Calculated properties

1. TiMoS4 in P-6m2: PBE+D3(BJ) formation energy -1.1 eV per atom
2. hexagonal Y-Zn compound YZn5 in P6/mmm: DFT-r2SCAN (remark: doubtful: it includes the strain energy of another functional's geometry) formation energy -0.3 eV per atom